When Ca7Ge4Cl28 (space group P-1) is calculated with r²SCAN+rVV10, the calculated band gap is 4.18 eV.